Simulation summary

crystal  space group  system  theory  VBM depth below vacuum [eV]
trigonal tristrontium dibismuthide  No. 164  (11-20) slab, film 11.2 angstroms in thickness  PBEsol  3.2
trigonal Ga2Al2NP3  No. 156  (11-20) slab, film 9.2 angstroms in thickness  HSE06  5.8
tetragonal Sr2CuCrO3S  No. 129  (100) slab, film 3.9 angstroms in thickness  r2SCAN+rVV10  1.8
YFBr2  -  bromine-site tellurium (TeBr) in a sheet, 1 out of 18  r2SCAN+rVV10  6.7
tetragonal ordered Mg0.4Zn0.6S  No. 119  (100) slab, film 3.9 angstroms in thickness  PBEsol  6.3
beta-boric oxide  -  (010) slab, film 4.6 angstroms in thickness  GAM  7.7
monoclinic TbHO2  -  (010) slab, film 7.3 angstroms in thickness  PBEsol  2.5
CsPSSe2  Immm  (110) surface, 11.4 Å film  HSE06  5.5